Calculations on the gas-phase ligand exchange Ru(CH2CHCH2)2(cod) + Al(CH3)3 → Ru(CH2CHCH2)(CH3)(cod) + Al(CH2CHCH2)(CH3)2 (cod: 1,5-cyclooctadiene) with transition-state theory with Eckart tunneling on ωB97M-V//ωB97X-D3(BJ) (remark: not checked against measurements; part of the path wasn't followed, so the barrier may be higher) yield a base-10 logarithm of the high-pressure-limit probability of reaction per collision at 100 °C of -21.3, a base-10 logarithm of the high-pressure-limit probability of reaction per collision at 200 °C of -18.2, a base-10 logarithm of the high-pressure-limit probability of reaction per collision at 300 °C of -16.2 and a base-10 logarithm of the high-pressure-limit probability of reaction per collision at 400 °C of -14.7.
Calculations on the gas-phase ligand exchange via proton transfer ReF6 + HN(CH3)2 → Re(N(CH3)2)F5 + HF with transition-state theory with Eckart tunneling on ωB97M-V//ωB97X-D3(BJ) (remark: this method missed its lab check on rates; strong spin-orbit coupling is left out) yield a base-10 logarithm of the high-pressure-limit probability of reaction per collision at 100 °C of -10.5, a base-10 logarithm of the high-pressure-limit probability of reaction per collision at 200 °C of -9.5, a base-10 logarithm of the high-pressure-limit probability of reaction per collision at 300 °C of -8.8 and a base-10 logarithm of the high-pressure-limit probability of reaction per collision at 400 °C of -8.4.
Calculations on the gas-phase ligand exchange Ir(acac)(cod) + Al(CH3)3 → Ir(CH3)(cod) + Al(acac)(CH3)2 (acac: acetylacetonate, cod: 1,5-cyclooctadiene) with transition-state theory with Eckart tunneling on ωB97M-V//ωB97X-D3(BJ) (remark: not checked against measurements; a lower saddle may exist; overstated, as the saddle lies below the reactants; the pair may be trapped as a complex) yield a base-10 logarithm of the high-pressure-limit probability of reaction per collision at 100 °C of -0.1, a base-10 logarithm of the high-pressure-limit probability of reaction per collision at 200 °C of -0.9, a base-10 logarithm of the high-pressure-limit probability of reaction per collision at 300 °C of -1.8 and a base-10 logarithm of the high-pressure-limit probability of reaction per collision at 400 °C of -2.5.
With transition-state theory with Eckart tunneling on ωB97M-V//ωB97X-D3(BJ), we obtain for the homogeneous gas-phase protolytic reaction between Ta(OH)I4 and H2O producing Ta(OH)2I3 and HI (remark: this method missed its lab check on rates) a base-10 logarithm of the high-pressure-limit probability of reaction per collision at 100 °C of -5.4, a base-10 logarithm of the high-pressure-limit probability of reaction per collision at 200 °C of -5.3, a base-10 logarithm of the high-pressure-limit probability of reaction per collision at 300 °C of -5.2 and a base-10 logarithm of the high-pressure-limit probability of reaction per collision at 400 °C of -5.1.
Calculations on the gas-phase reaction Mo(N(CH3)2)4 + cyclo[NHSiH2NHSiH2] → Mo(NHSiH2NHSiH2N(CH3)2)(N(CH3)2)3 (second reactant: a molecular model of a silazane ring of two Si; surface modeled: silicon nitride) with transition-state theory with Eckart tunneling on ωB97M-V//ωB97X-D3(BJ) (remark: not checked against measurements; a structure keeps a stray imaginary mode; part of the path wasn't followed, so the barrier may be higher; one step's saddle wasn't found in DFT; overstated, as the saddle lies below the reactants) yield a base-10 logarithm of the high-pressure-limit probability of reaction per collision at 100 °C of -6.4, a base-10 logarithm of the high-pressure-limit probability of reaction per collision at 200 °C of -6.3, a base-10 logarithm of the high-pressure-limit probability of reaction per collision at 300 °C of -6.3 and a base-10 logarithm of the high-pressure-limit probability of reaction per collision at 400 °C of -6.2.
With transition-state theory with Eckart tunneling on ωB97M-V//ωB97X-D3(BJ), we obtain for the homogeneous gas-phase protolytic reaction between Sn(CH3)4 and CH3OH producing Sn(CH3O)(CH3)3 and CH4 (remark: this method missed its lab check on rates) a base-10 logarithm of the high-pressure-limit probability of reaction per collision at 100 °C of -22.7, a base-10 logarithm of the high-pressure-limit probability of reaction per collision at 200 °C of -18.9, a base-10 logarithm of the high-pressure-limit probability of reaction per collision at 300 °C of -16.4 and a base-10 logarithm of the high-pressure-limit probability of reaction per collision at 400 °C of -14.6.
With transition-state theory with Eckart tunneling on ωB97M-V//ωB97X-D3(BJ), we obtain for the reaction NbBr5(g) + SiHCl3(g) → Nb(SiCl3)Br4(g) + HBr(g) (remark: not checked against measurements) a base-10 logarithm of the high-pressure-limit probability of reaction per collision at 100 °C of -23.4, a base-10 logarithm of the high-pressure-limit probability of reaction per collision at 200 °C of -19.8, a base-10 logarithm of the high-pressure-limit probability of reaction per collision at 300 °C of -17.5 and a base-10 logarithm of the high-pressure-limit probability of reaction per collision at 400 °C of -15.8.
Calculations on the gas-phase reaction Sb(N(CH3)2)3 + Si2H6 → SbH(N(CH3)2)2 + CH3N(CH3)SiH2SiH3 with transition-state theory with Eckart tunneling on ωB97M-V//ωB97X-D3(BJ) (remark: not checked against measurements) yield a base-10 logarithm of the high-pressure-limit probability of reaction per collision at 100 °C of -14.1, a base-10 logarithm of the high-pressure-limit probability of reaction per collision at 200 °C of -12.4, a base-10 logarithm of the high-pressure-limit probability of reaction per collision at 300 °C of -11.3 and a base-10 logarithm of the high-pressure-limit probability of reaction per collision at 400 °C of -10.5.
Calculations on the ligand-exchange pathway from ReCl5 + SiH2I2 to ReCl4I + SiH2ClI in the gas phase with transition-state theory with Eckart tunneling on ωB97M-V//ωB97X-D3(BJ) (ωB97X-V for some structures) (remark: not checked against measurements; strong spin-orbit coupling is left out) yield a base-10 logarithm of the high-pressure-limit probability of reaction per collision at 100 °C of -13.0, a base-10 logarithm of the high-pressure-limit probability of reaction per collision at 200 °C of -11.4, a base-10 logarithm of the high-pressure-limit probability of reaction per collision at 300 °C of -10.4 and a base-10 logarithm of the high-pressure-limit probability of reaction per collision at 400 °C of -9.7.
With transition-state theory with Eckart tunneling on ωB97M-V//ωB97X-D3(BJ), we obtain for the homogeneous gas-phase protolytic reaction between BH2CH3 and H2 producing BH3 and CH4 (remark: this method missed its lab check on rates) a base-10 logarithm of the high-pressure-limit probability of reaction per collision at 100 °C of -14.2, a base-10 logarithm of the high-pressure-limit probability of reaction per collision at 200 °C of -12.1, a base-10 logarithm of the high-pressure-limit probability of reaction per collision at 300 °C of -10.8 and a base-10 logarithm of the high-pressure-limit probability of reaction per collision at 400 °C of -9.8.
With transition-state theory with Eckart tunneling on ωB97M-V//ωB97X-D3(BJ), we obtain for the gas-phase ligand exchange PtH(MeCp)(CH3)2 + BH3 → PtH2(MeCp)(CH3) + BH2CH3 (remark: not checked against measurements; a lower saddle may exist) a base-10 logarithm of the high-pressure-limit probability of reaction per collision at 100 °C of -14.5, a base-10 logarithm of the high-pressure-limit probability of reaction per collision at 200 °C of -12.4, a base-10 logarithm of the high-pressure-limit probability of reaction per collision at 300 °C of -11.0 and a base-10 logarithm of the high-pressure-limit probability of reaction per collision at 400 °C of -10.0.
Calculations on the ligand-exchange pathway from SiH(CH3)3 + SiCl(CH3)3 to SiHCl(CH3)2 + Si(CH3)4 in the gas phase with transition-state theory with Eckart tunneling on ωB97M-V//ωB97X-D3(BJ) (remark: not checked against measurements) yield a base-10 logarithm of the high-pressure-limit probability of reaction per collision at 100 °C of -37.2, a base-10 logarithm of the high-pressure-limit probability of reaction per collision at 200 °C of -30.6, a base-10 logarithm of the high-pressure-limit probability of reaction per collision at 300 °C of -26.3 and a base-10 logarithm of the high-pressure-limit probability of reaction per collision at 400 °C of -23.3.